{"formula": "HfZr2S2Te4", "sg": "Cm", "xc": "SG4", "density of states N(E) averaged over approximately EF ± 0.2 eV [states/eV per atom]": 0.234}
{"formula": "Ni2Pt2Fe3Mn3", "sg": "#99", "case": "at 3 GPa", "xc": "r2SCAN meta-GGA", "density of states N(E) averaged over approximately EF ± 0.2 eV [states/eV per atom]": 0.620, "degree of spin polarisation around EF [%]": -18.90, "largest local spin magnetic moment μ_spin [μB]": 3.798}
{"formula": "CuIn4", "sg": "Im-3m", "xc": "MS0", "cell volume per atom [Å³/atom]": 24}
{"formula": "GaAu2Mg", "sg": "#225", "xc": "PET-OMat-S (machine-learned potential)", "softest optical mode frequency at q = 0 (negative if unstable) [1/cm]": 62.00}
{"formula": "C3H12GaN", "sg": "#160", "case": "at 8 GPa", "xc": "HSE06+D3", "remark": "doubtful", "conduction-band effective mass [m_e]": 1.53}
{"formula": "VOF2", "sg": "#44", "case": "parallel (FM) spin order", "expt.": "VOF2 (phase not stated): density = 3.396 g/cm³ (293 K, pycnometry)", "xc": "rev-vdW-DF2", "length of lattice vector a [Å]": 3.028, "b-axis lattice constant [Å]": 8.524, "unit cell dimension c [Å]": 3.737, "crystallographic density Dx [g/cc]": 3.614, "nearest-neighbor distance averaged over all atoms [Å]": 1.801}
{"formula": "YBi2S4Cl", "sg": "#12", "xc": "HSE06 hybrid DFT", "theoretical energy gap [eV]": 2.5}
{"formula": "K3Ag3As2", "sg": "R-3m", "xc": "PBE0@PBE", "theoretical minimum direct band gap [eV]": 2.451}
{"formula": "Cr3Zr4C2N5", "sg": "#160", "xc": "GGA-PBEsol", "cell volume per atom [Å³/atom]": 10}
{"formula": "Al3Pt4Ti", "sg": "#123", "xc": "r2SCAN meta-GGA", "ΔHf [eV atom⁻¹]": -1.0}
{"formula": "Zn3La2Mg", "sg": "#123", "case": "sheared by +4.5% between the [110] and [001] axes", "xc": "HSE06 hybrid DFT", "density of states N(E) averaged over approximately EF ± 0.2 eV [states/eV per atom]": 0.715}
{"formula": "Mo2Ag3CuTe8", "sg": "#22", "case": "(010) in-plane biaxial strain of -1%", "xc": "r2SCAN+rVV10", "E(ε) − E(0) [meV per atom]": 1.356, "direction-averaged in-plane stress σip (positive for tension) [GPa]": -0.674}